Calculated properties

According to DFT-r2SCAN, As3 Cd2 N1 Sn2 [No. 5] has a magnetic moment per atom of 0.00 μB per atom.
At the DFT-r2SCAN level, MgAl2GeN4 [Pmn21] shows a magnetic moment per atom of 0.00 μB per atom.
According to DFT-HSE06, In2Si2O7 [C2/m] has a magnetic moment per atom of 0.00 μB per atom.
According to DFT-r2SCAN, titanium vanadium silicide (Ti3V2Si3) [No. 193] has a magnetic moment per atom of 0.00 μB per atom.
According to DFT-r2SCAN, lithium vanadium antimonide (Li3V2Sb4) [No. 194] has a magnetic moment per atom of 0.00 μB per atom.
According to DFT-r2SCAN, calcium palladium germanide (Ca3Pd20Ge6) [No. 225] has a magnetic moment per atom of 0.00 μB per atom.
At the DFT-r2SCAN level, the Mn-Co compound Mn5Co3 [No. 123] shows a magnetic moment per atom of 1.68 μB per atom.
According to DFT-r2SCAN, the Ti-Co-Ga compound Ti3Co2Ga3 [No. 189] has a magnetic moment per atom of 0.00 μB per atom.
According to r²SCAN+rVV10, Ca4 H5 N1 [No. 166] has a magnetic moment per atom of 0.00 μB per atom.
According to DFT-r2SCAN, Ta3AlC2 [P63/mmc] has a magnetic moment per atom of 0.00 μB per atom.
At the DFT-r2SCAN level, B2 Hf1 O5 [No. 14] shows a magnetic moment per atom of 0.00 μB per atom.
At the DFT-r2SCAN level, Sr3Ni2H9 [I4/mmm] shows a magnetic moment per atom of 0.00 μB per atom.